Calculated properties

Task: estimate the result of a mean-field microkinetic model on r2SCAN+rVV10//rev-vdW-DF2 (worse than guessing on published processes) for Ir thermal ALD on Ir(111) with IrH(CO)4 as the precursor and HCHO as the co-reactant (doses: 10 Pa for 2 s then 100 Pa for 10 s, with 5 s purges) (remark: this model missed its lab check; the model has no sink for the precursor's carbon, so any that stays limits growth; unlimited, CVD-like growth from an endless supply of gas, with solid C favoured).
Answer: net number of Ir atoms deposited per unit area per cycle at 100 °C 0.58 atoms/nm²